{"compound": "PdThTe2", "space_group": "P3m1", "method": "r2SCAN+rVV10", "compression modulus [GPa]": 29}
{"compound": "Mg2CdZn2S5", "space_group": "I-4m2", "method": "r2SCAN", "calculated energy band gap [eV]": 2.81}
{"compound": "chalcopyrite Ga0.5Al0.5As", "method": "r2SCAN+rVV10", "ρ [g cm⁻³]": 4.52, "ΔE vs. competing phases [meV per atom]": 4, "atomization energy per atom [eV per atom]": 3.74}
{"compound": "(001)-oriented stannite-type copper cadmium tin selenide surface", "method": "r2SCAN+rVV10", "valence band maximum below the vacuum level [eV]": 5.03}
{"compound": "MgZrO3 (magnesium zirconate)", "space_group": "R-3, No. 148", "method": "DD-r2SCANH with spin-orbit coupling", "calculated energy band gap [eV]": 7.44}
{"compound": "BaZrTeO6", "space_group": "P-31c, No. 163", "method": "HSE06", "calculated minimum direct band gap [eV]": 4.66, "calculated electronic band gap Eg with SOC included [eV]": 4.65}
{"compound": "PdSn3", "space_group": "Cmce, No. 64", "method": "r2SCAN", "compression modulus [GPa]": 73}
{"compound": "chalcopyrite BeSiAs2", "space_group": "I-42d", "method": "RPA on RPBE's orbitals, for r2SCAN+rVV10's lowest face", "surface energy γ (RPA) [J m⁻²]": 1.19}
{"compound": "Ti3Ta2B6", "space_group": "Cmmm, No. 65", "method": "r2SCAN", "ρ [g cm⁻³]": 8.41, "ΔE vs. competing phases [meV per atom]": 2, "atomization energy per atom [eV per atom]": 7.07, "D(EF) [per eV per atom]": 0.28}
{"compound": "YTa3N6", "space_group": "Pnma", "method": "r2SCAN", "cell volume per atom [Å^3/atom]": 12.2}
{"compound": "ScPt2Si", "space_group": "Cmcm, No. 63", "method": "r2SCAN", "ρ [g cm⁻³]": 12.11, "ΔE vs. competing phases [meV per atom]": -4, "atomization energy per atom [eV per atom]": 6.23, "D(EF) [per eV per atom]": 0.25}
{"compound": "Bi2InS4I", "space_group": "C2/m, No. 12", "method": "r2SCAN+rVV10", "formation energy [eV per atom]": -0.56}